Calculated properties

At the DFT-HSE06 level, the (10-11) surface of Sr6CaSn(BO3)6 (space group R-3) (ending in Sr over 2 O, from the bulk band edges) shows an electron affinity of -0.1 eV.

At the DFT-r2SCAN level, the (001) surface of Ca2Fe7O11 (space group C2/m) (ending in CaO over O and Fe, from the bulk band edges) shows an electron affinity of 2.2 eV.

At the r2SCAN+U level, the (10-1) surface of Sr2CoMoO6 (space group P-1) (ending in half a plane of Co over SrO2, from the bulk band edges) shows an electron affinity of 2.7 eV.

According to DFT-r2SCAN, the (110) facet of Ta2K3AsS11 (space group Cc) (terminated by 2 S over K, from the bulk band edges) has an electron affinity of 3.7 eV.